Computed values

Within ωB97M-V with measured sublimation enthalpies, the deposition of solid Rh from Rh(CH2CHCH2)3 vapor and 51/2 equiv of O3 gas with release of 9 CO2, 51/2 O2 and 15/2 H2O as gases (remark: this method missed its lab check) is found to have a reaction enthalpy at 298 K of -105.61 eV.
Within DFT (r2SCAN), an O atom (neighbours Ga at 1.81 Å (which has 4 O), Ga at 1.96 Å (5 O), Ga at 2.07 Å (4 O); 2.69 Å from the defect) at interstitial H (charge -1; as H on metal; nearest metals Ga at 1.5 Å, Ga at 2.9 Å, Ga at 2.9 Å, Ga at 3.0 Å and Ga at 3.3 Å) in non-crystalline Ga2O3 (remark: such values missed their lab check; a learned potential made the glass; usually not the lowest form at this charge) is found to have a ¹⁷O QCC (C_Q) of -5.93 MHz and an EFG asymmetry parameter η of 0.81.
Within optB86b-vdW on r2SCAN geometries, Cu diffusion via vacancies in Nb2N (P-31m) (substituting for Nb, as a complex with a vacant Nb site) (remark: the same calculation in r2SCAN missed its lab check) is found to have an activation energy of diffusion at a fixed vacancy concentration of 2.58 eV.
the reaction Co(C2H5)Cl* + H* → CoCl* + C2H6* on Co(0001) was studied in harmonic transition-state theory on rev-vdW-DF2 (remark: this method missed its lab check on barriers; the saddle is only one stage's, and another may be higher; DFT didn't follow the whole path), where its base-10 logarithm of the per-site forward rate constant in s⁻¹ at 200 °C and unit coverages equals 5.8, its base-10 logarithm of the per-site forward rate constant in s⁻¹ at 300 °C and unit coverages equals 7.2, its base-10 logarithm of the per-site forward rate constant in s⁻¹ at 400 °C and unit coverages equals 8.2 and its base-10 logarithm of the per-site reverse rate constant in s⁻¹ at 300 °C and unit coverages equals 8.0.